First-principles data

[DFT (r2SCAN)] Hg3SbSr4(101) slab [I4/mmm, #139]: surface energy σ = 0.61 J/m²
[DFT (r2SCAN)] Bi16O40S7Sn(100) slab [P1, #1]: surface energy σ = 0.48 J/m²
[DFT (r2SCAN)] Ag7Cr8CuHf8S32(110) slab [Fmm2, #42]: surface energy σ = 0.63 J/m²
[DFT (r2SCAN)] LaMg6Zn4(11-20) slab [P-6m2, #187]: surface energy σ = 0.92 J/m²
[DFT (r2SCAN)] Be26NiSe27(110) slab [F-43m, #216]: surface energy σ = 0.53 J/m²
[r²SCAN+rVV10] InGeTe [R-3m], (0001) surface: surface energy σ = 0.13 J/m²
[DFT (r2SCAN)] Au2CaSi(101) slab [Pnma, #62]: surface energy σ = 0.85 J/m²
[r²SCAN+rVV10] BiGd2I2(0001) slab [P-3m1, #164]: surface energy σ = 0.11 J/m²
[DFT (r2SCAN)] CuNb2Si2(100) slab [P4/mbm, #127]: surface energy σ = 1.78 J/m²
[DFT (r2SCAN)] HfN2V(11-24) slab [P63/mmc, #194]: surface energy σ = 1.62 J/m²
[r²SCAN+rVV10] Zn2SnGeAs4 [I-4], (100) surface: surface energy σ = 0.87 J/m²
[DFT (r2SCAN)] Heusler Ni2NbGa [Fm-3m], (110) surface, no spin: surface energy σ = 1.99 J/m²
[r²SCAN+rVV10] K3Bi2I6Br3 [P21/c], (112) surface: surface energy σ = 0.21 J/m²
[DFT-PBEsol] Al3CuEr3Ge2(11-20) slab [P-62m, #189]: surface energy σ = 1.38 J/m²
[r²SCAN+rVV10] MgCl6 [C2/m], (110) surface: surface energy σ = 0.24 J/m²
[DFT (r2SCAN)] N3TiZr2(103) slab [Immm, #71]: surface energy σ = 1.51 J/m²